formula	space group	functional	result
BeZn3S4	#215	HSE06 hybrid DFT	mass density 3.758 g/cm3; mean nearest-neighbour distance 2.217 Å; length of lattice vector a 5.281 Å; mean separation ⟨d⟩ between sulfur and its 4 closest neighbors 2.290 Å
Al6B2N2As5P	P1	r2SCAN meta-GGA	mass density 3.784 g/cm3; mean nearest-neighbour distance 2.018 Å; length of lattice vector a 6.228 Å; cell length b 7.228 Å; cell parameter along the c axis 7.321 Å; mean separation ⟨d⟩ between phosphorus and its 3 closest neighbors 2.210 Å